Crystal, Symmetry, System, measured, Theory, Remark, Result
Sr3SnS4, Cmmm, -, -, derived from AFQMC on cohesion (with the RPA's size correction), -, correlation energy contribution to cohesion 1.53 eV per atom
Sr₃LaAu₄, Im3̄m, -, -, DFT (r2SCAN), -, heat of formation -0.79 eV per atom
Zr5AlSn3, P63/mcm, (0001) surface, -, DFT (r2SCAN), -, specific surface energy 1.70 J m⁻²
B2 FeCo, -, -, "ordered moment = 2.9 μB (for Fe, ordered alloy, neutron diffraction and magnetometer), saturation magnetisation = 2.433 T (wairauite)", OFR2, -, "maximum local magnetic moment 2.88 μ_B; magnetization 2.41 T; magnitude of the spin polarization at the Fermi level 54 %; lowest energy among non-FM spin configurations, referenced to FM 240.4 meV per magnetic atom"
Ag3SbTe3, R-3, -, -, hybrid DFT (HSE06), -, theoretical lowest direct bandgap 1.14 eV
Ag2SeO4, Fddd, -, "formation enthalpy = -431 kJ/mol (orthorhombic, 298 K)", r²SCAN+rVV10, -, heat of formation -0.57 eV per atom
Rh₃B, Pnma, -, -, DFT (r2SCAN), -, bulk modulus K 272 GPa
Th₃B₂C₃, Cmmm, -, -, r²SCAN+rVV10, -, volume per atom 15.7 Å³ per atom
Ba₃Sc₂O₅Te, P4/mmm, -, -, DFT (r2SCAN), -, theoretical band gap 2.27 eV
MnFeGe, P-3m1, (11-20) surface, -, DFT (r2SCAN), -, specific surface energy 1.39 J m⁻²
Sr3MgO4, Amm2, (011) surface, -, DFT (r2SCAN), perhaps lowered by a distortion, specific surface energy 0.74 J m⁻²
blue gold (AuIn₂), -, -, -, the relaxation of a second structure type (r²SCAN), -, ΔEg^DFT (initial phase → rutile phase) 0.00 eV; relative change in volume on going to the rutile phase 15.5 %